According to TPSS, TaLiN2 (No. 166) has an effective mass of electrons of 0.69 m₀.

At the LDA level, Pb2CaSrO6 (No. 121) (on the lattice of SrCaSn2O6) shows an effective mass of electrons of 0.24 m₀.

At the r²SCAN+rVV10 level, NiPS3 (No. 12) (-1% biaxial strain in the (001) plane) (remark: doubtful) shows an effective mass of electrons of 1.73 m₀.

At the RPBE level, Al3PAs2 (No. 36) (remark: doubtful) shows an effective mass of electrons of 0.32 m₀.